Computed values

When the Fe1 Ga2 Hf6 (10-10) surface (#189) (terminated by Hf over Ga) is calculated with r²SCAN, the μ_loc (topmost Fe atoms) is 0.88 μ_B.
When the Cr6 La1 S8 (11-20) surface (#148) (terminated by S over CrS) is calculated with r²SCAN, the μ_loc (topmost Cr atoms) is 3.14 μ_B.
When the α-Dy (10-11) surface (terminated by Dy over Dy) is calculated with r²SCAN (remark: 4f moments left out), the μ_loc (topmost Dy atoms) is 0.29 μ_B.
When the Co1 Nb1 Ru1 Zn1 (1 0 0) surface (#216) (terminated by a half-occupied layer of CoRu over NbZn) is calculated with r²SCAN, the μ_loc (topmost Co atoms) is 1.76 μ_B.
When the Fe3 Ga2 (01-15) surface (#166) (terminated by Fe3 Ga2 over Fe3 Ga2) is calculated with r²SCAN, the μ_loc (topmost Fe atoms) is 2.75 μ_B.
We ran r²SCAN on the (20-1) surface of KCr5S8 (C2/m) (ending in half a plane of K over CrS) and found that its μ_loc (topmost Cr atoms) is 2.57 μ_B.
When the Mn2 Pt1 S6 (2 0 -1) surface (#12) (terminated by 3 S over Mn2Pt) is calculated with r²SCAN+rVV10, the μ_loc (topmost Mn atoms) is 3.02 μ_B.
When the Ba2 In1 Se5 Yb1 (0 1 0) surface (#36) (terminated by Se over InSe) is calculated with r²SCAN+rVV10, the μ_loc (topmost Yb atoms) is 0.65 μ_B.
We ran r²SCAN+U+rVV10 on the Cl17 P1 W6 (1 0 0) surface (#5) (terminated by Cl over 3 Cl) and found that its μ_loc (topmost W atoms) is 1.09 μ_B.
When the B4 Mn1 O7 (0 1 0) surface (#63) (terminated by O over 2 B, Mn, 4 O and 2 O) is calculated with r²SCAN+U, the μ_loc (topmost Mn atoms) is 4.27 μ_B.
We ran r²SCAN on the (010) surface of ZnVO3 (P-1) (ending in O over VO) and found that its μ_loc (topmost V atoms) is 0.69 μ_B.
When the B2 Eu1 H8 (0 0 1) surface (#60) (terminated by H over H) is calculated with r²SCAN, the μ_loc (topmost Eu atoms) is 6.75 μ_B.
When the (001) surface of T-La2CuO4 (I4/mmm) (ending in O over La) is calculated with r²SCAN, the μ_loc (topmost Cu atoms) is 0.49 μ_B.
We ran r²SCAN on the Cr2 Ga1 V3 (1 0 0) surface (#123) (terminated by a half-occupied layer of V over Cr2Ga) and found that its μ_loc (topmost V atoms) is 2.04 μ_B.
When the Hf1 O6 V2 (0 1 0) surface (#12) (terminated by Hf1 O6 V2 over Hf1 O6 V2) is calculated with r²SCAN+U, the μ_loc (topmost V atoms) is 0.71 μ_B.
When the H2 O5 V2 (0 0 1) surface (#12) (terminated by H over O) is calculated with r²SCAN+U+rVV10, the μ_loc (topmost V atoms) is 0.80 μ_B.